At the r²SCAN level, Ba₂BC₃N₃ [P-1] shows a formation enthalpy of -0.59 eV per atom.

At the PBE level, Cs₃GdS₆ [R32] shows a formation enthalpy of -1.09 eV per atom.

According to r²SCAN, Lu₅Os₃Ir₈B₂ [P-6m2] has a formation enthalpy of -0.71 eV per atom.

According to r2SCAN+rVV10, Tl2BiInO4 [P2/c] has a formation enthalpy of -1.18 eV per atom.

According to HSE06, KMnO2 [Pmmn] has a formation enthalpy of -1.78 eV per atom.

According to r²SCAN, Ba₂SnTe₄ [Fd-3m] has a formation enthalpy of -1.11 eV per atom.

At the r²SCAN level, RhPS [Pca2₁] shows a formation enthalpy of -0.87 eV per atom.

According to r2SCAN+D3, NaOH (sodium hydroxide) [Amm2] has a formation enthalpy of -1.45 eV per atom. In experiments on NaOH (α, Cmcm), the formation enthalpy is -426.6 kJ/mol (298 K).

At the r²SCAN level, CaVMoO₆ [Cm] shows a formation enthalpy of -2.62 eV per atom.

According to r²SCAN, LiMgAlH₆ [P2] has a formation enthalpy of -0.25 eV per atom. Experimentally, LiMgAlH6 (P321) has a formation enthalpy of -186.4 kJ/mol.

According to r2SCAN+rVV10, NbS₂IBr [P-1] has a formation enthalpy of -0.89 eV per atom.

According to r²SCAN, RuP₄H₄ [C2/m] has a formation enthalpy of -0.21 eV per atom.

According to r2SCAN+rVV10, stannite CuZn₂GaSe₄ has a formation enthalpy of -0.69 eV per atom.

At the PBE level, YOs₄B₄ [P4₂/nmc] (nonmagnetic calculation) shows a formation enthalpy of -0.28 eV per atom.

At the r2SCAN+rVV10 level, orthorhombic cesium tin bromide [Pnma] shows a formation enthalpy of -1.36 eV per atom.

At the r²SCAN level, LiAuHfTe₃ [P2₁/m] shows a formation enthalpy of -0.73 eV per atom.

At the r2SCAN+rVV10 level, CaP4O11 [P21/c] shows a formation enthalpy of -2.50 eV per atom.

At the HSEsol level, NaAgTe [P4/nmm] shows a formation enthalpy of -0.66 eV per atom.

According to r²SCAN, SrCuMnAsO6 [C2] has a formation enthalpy of -1.80 eV per atom.

According to PBE0, MgBeF₄ [I4₁/amd] has a formation enthalpy of -3.50 eV per atom.

According to r²SCAN, CsLuMnTe₃ [Cmcm] has a formation enthalpy of -1.29 eV per atom.

At the r²SCAN level, Ba5Rh5Sn [P-6m2] shows a formation enthalpy of -0.23 eV per atom.

At the r²SCAN level, LaMnGe₃ [I4mm] shows a formation enthalpy of -0.44 eV per atom.

At the r2SCAN+U level, Ba₂Co₂O₅ [Pmma] shows a formation enthalpy of -1.97 eV per atom.